With DFT (LDA), we obtain for Ba-doped tetragonal (P42/nmc) Hf<sub>0.5</sub>Zr<sub>0.5</sub>O<sub>2</sub> with Ba on 6.25% of cation sites and compensating vacancies on 3.12% of O sites (epitaxial constraint: polar phase (111), biaxial strain 0%, orientation of lowest energy for this phase, 1 SQS, Hf<sub>15</sub>Zr<sub>15</sub>Ba<sub>2</sub>O<sub>62</sub>) (remark: not checked against measurements; the tetragonal cell is distorted, and is tetragonal only on average) a min(a<sub>pc</sub>, b<sub>pc</sub>, c<sub>pc</sub>) of 5.055 angstrom, a second-longest pseudocubic lattice parameter of 5.120 angstrom and a long-axis lattice parameter of the pseudocubic cell of 5.138 angstrom.
Calculations on iridium monosilicide (Pnma) (MnP structure with b < a < c, under uniaxial tensile stress in the [010] direction) with DFT (r2SCAN) (remark: past the first instability in r2SCAN) yield a ΔV/V<sub>0</sub> at 17.5% tensile strain of 4.6 %, a ΔV/V<sub>0</sub> at 20% tensile strain of 5.3 %, a ΔV/V<sub>0</sub> at 22.5% tensile strain of 5.6 %, a ΔV/V<sub>0</sub> at 25% tensile strain of 5.4 %, a ΔV/V<sub>0</sub> at 26.1% tensile strain of 5.1 % and a ΔV/V<sub>0</sub> at 27.5% tensile strain of 4.7 %.